Calculated properties

SCAN predicts that YSc4AlN6 (space group C2/m) (remark: doubtful: it includes the strain energy of another functional's geometry) has an energy relative to the composition-weighted average of YSc5N6 and YAl5N6 in their C2/m forms of 62.92 meV/atom.